{"formula": "Ru(0001), with a quarter layer of O in hcp hollows (2×2)", "case": "surface Ru atom (bonded to O and 9 Ru, and to Cl of the adsorbate; 1.1 Å below the adsorbate-free surface's top heavy atom; one of 3 alike) beside reacted ClF3 (split into Cl (on Ru) and 3 × F (on Ru)), coverage 0.99 per nm²", "xc": "PBEsol ΔSCF on r2SCAN+rVV10 geometries", "remark": "its lab check passed, but had no case like this; other products may be lower", "Ru 3d5/2 core-level binding energy relative to EF (calibrated against one experimental peak) [eV]": 280.21, "ΔEB(Ru 3d5/2) relative to the substrate line [eV]": 0.22}
{"formula": "RuAl(110) (clean surface)", "case": "surface Ru atom (bonded to H, 6 Al and 4 Ru, and to C of the adsorbate; 0.1 Å above the adsorbate-free surface's top heavy atom) beside reacted HCOOH (split into CHO2 (on Al and Ru) and H (on Ru)), adsorbed at a surface density of 1.00 × 10¹⁴ per cm²", "xc": "r2SCAN ΔSCF on r2SCAN+rVV10 geometries", "remark": "its lab check passed, but had no case like this; its calibration, in a metal, may not carry over; other products may be lower", "Ru 3d5/2 core-level binding energy relative to EF (calibrated against one experimental peak) [eV]": 279.18}